Within HSE06, Mn on Si's site in 4H-SiC (P63mc) (4H polytype, charge 0, spin 3/2, on the hexagonal site of Si, about C3v symmetry, nucleus: Mn with 4 C at 1.96 to 2.00 Å, part of the defect and with the most spin) (remark: transition-metal guests' couplings missed their lab check; may be spin-contaminated; the orbital term is left out, and may be large) is found to have a manganese-55 hyperfine tensor eigenvalue closest to zero of -7.99 MHz, an intermediate-magnitude principal value of the ⁵⁵Mn hyperfine tensor of -100 MHz, a ⁵⁵Mn principal hyperfine coupling constant (largest in magnitude) of -100 MHz and a core-polarisation part of the ⁵⁵Mn Fermi contact term of -276 MHz.